Calculated properties

the gas-phase reaction P(SH)3 → P(SH)2 + SH; a collision-limit estimate on ωB97M-V//PBE0-D3(BJ) (remark: not checked against measurements); upper bound on log10(k∞/s⁻¹) at 200 °C -10.3; upper bound on log10(k∞/s⁻¹) at 300 °C -5.3; upper bound on log10(k∞/s⁻¹) at 400 °C -1.8
the gas-phase reaction CrI → Cr + I; a collision-limit estimate on r²SCAN-D4//PBE0-D3(BJ) (remark: not checked against measurements); upper bound on log10(k∞/s⁻¹) at 200 °C -13.2; upper bound on log10(k∞/s⁻¹) at 300 °C -8.4; upper bound on log10(k∞/s⁻¹) at 400 °C -5.1